DFT results

AgBrCl, sheet by r2SCAN+SOC → work function 6.7 eV
PdSbSr(11-20) in #187, 4.5 Å thin film by HSE → work function 4.3 eV
Mn2Rh3Sb(10-10) in #164, 11.3 Å thin film by GGA-PBEsol → work function 4.3 eV
AgBaMg2Si(100) in #107, 9.1 Å thin film by r2SCAN+SOC → work function 3.0 eV
TaW(311) in #227, 3.9 Å thin film by HISS → work function 3.8 eV
CoGaMo(110) in #216, 5.9 Å thin film by r2SCAN+rVV10 → work function 4.5 eV
AuNb(110) in #123, 12.0 Å thin film by r²SCAN → work function 4.3 eV
LaRhIn2 in Cmcm, (001) surface, 7.9 Å film by HSE → work function 3.8 eV
Hf2TiMoN2 in Amm2, (010) surface, 7.5 Å film by HISS → work function 3.7 eV
Ag4CoSc5(110) in #123, 4.6 Å thin film by PBEsol+SOC → work function 3.5 eV
Se8V3W, neutral vanadium vacancy (site 3 of 3) in a sheet, cell size N_atoms = 36 by GGA-PBEsol → work function 5.3 eV
Ba2O4Sc(100) in #139, 4.1 Å thin film by WC → work function 3.8 eV
CuNi2Ru2(110) in #139, 7.4 Å thin film by GGA-PBEsol → work function 5.0 eV
CaCuIn2(010) in #63, 10.6 Å thin film by DFT-LDA → work function 2.8 eV
Rh3Ti2(001) in #139, 22.4 Å thin film by r2SCAN+rVV10 → work function 4.3 eV
AlMo(100) in #129, 6.4 Å thin film by WC → work function 4.1 eV